Simulation summary

NaSbTeO6 (space group P-31c) was studied in r²SCAN, where its ΔHf equals -1.47 eV atom⁻¹.
Within r²SCAN, a GaFeMn(010) slab (space group Pnma) is found to have a surface energy σ of 1.86 J/m^2.
Within r2SCAN+rVV10, a ZnSr2SbP(010) slab (space group Cmc21) is found to have a surface energy σ of 0.76 J/m^2.
Within r2SCAN, for the best-conducting or the mean polarisation, Sc6SbSe5 (space group C2/m) (remark: above a zero of ε1 at 1.96 eV that is too damped to count) is found to have a lowest plasmon energy for the electric field along the most conductive direction or averaged over directions of 18.38 eV.
Nd5Se7 (space group C2/m) was studied in r²SCAN, where its reflectance difference between polarizations at 633 nm equals 5 points, its mean interband contribution to Im ε between 800 and 2500 nm equals 3.4, its average C_abs/V of a small sphere in water (λ = 700–1350 nm) equals 6.2 μm² per μm³ and its average C_abs/V of a small sphere in water (λ = 400–700 nm) equals 2.2 μm² per μm³.
a Ni2CaLiGe2(10-12) slab (space group P-3m1) (nonmagnetic calculation) was studied in r²SCAN, where its electron work function equals 3.82 eV.
half-Heusler BiPdNd was studied in Boltzmann equation in r2SCAN, where its off-diagonal share of κ_lat at 300 K with the r2SCAN meta-GGA equals 0.75 %, its lattice thermal conductivity anisotropy ratio κ_max/κ_min at 300 K (BTE, r2SCAN) equals 1.00, its smallest principal value of the lattice thermal conductivity tensor at 300 K from the Boltzmann transport equation with r²SCAN equals 4.74 W m-1 K-1, its r2SCAN average phonon linewidth-to-frequency ratio at 300 K equals 0.9 % and its lattice thermal conductivity (κxx + κyy + κzz)/3 at 300 K (r2SCAN, BTE) equals 4.74 W m-1 K-1.
The (111) surface of BaCu3Se3 (space group Pm-3n) was studied in r²SCAN, where its electron work function equals 4.43 eV.
Within r²SCAN, a Mo3Y2Ge4(011) slab (space group Pnma) is found to have an electron work function of 3.76 eV.
Within r²SCAN, Sc4S3 (space group Cmmm) is found to have a line resistivity at 8 nm linewidth and 300 K (square cross-section, r2SCAN with any spin-orbit coupling correction) of 57.1 μΩ cm, a r2SCAN Drude scattering time τ of electrons at 300 K, including any SOC correction of 12.2 fs, an electrical resistivity due to phonon scattering at 77 K in the Ziman approximation, using r2SCAN with any correction for spin-orbit interaction of 5.72 μΩ cm, a ħω_p (r2SCAN, incl. any SOC correction) of 2.92 eV, a phonon-limited temperature coefficient of resistivity α (300 K) of 0.382 % per K and a resistivity anisotropy ρ_max/ρ_min (r2SCAN, with any spin-orbit correction) of 1.86.
Within PBEsol, Sc6As5Te (space group C2/m) is found to have a V/N of 20.5 A^3/atom.
Within r2SCAN+rVV10, a GeBrF3(203) slab (space group Cmc21) is found to have a surface energy σ of 0.12 J/m^2.
Within linear response in r2SCAN, Mo5Ta6Hf (space group Immm) is found to have an electron-phonon mass enhancement parameter λ of 0.48.
Within r2SCAN+U, CoCu2SiO5 (space group P21) is found to have a bulk elastic modulus of 126 GPa.
VSnO4 (space group Cmmm) was studied in Boltzmann equation in r2SCAN, where its r2SCAN BTE coherent share of κ_lat at 300 K equals 2.52 % and its r2SCAN average phonon linewidth-to-frequency ratio at 300 K equals 2.0 %.
As measured, ZnO (P63mc) has a band gap of 3.37 eV (300 K). wurtzite ZnO (space group P63mc) was studied in DD-r2SCANH with spin-orbit coupling, where its theoretical electronic band gap equals 3.32 eV.